Calculated properties

Calculations on rhombohedral Ta2Mn3Be [R-3m] with PBEsol yield a cell volume per atom of 12.3 Å^3/atom.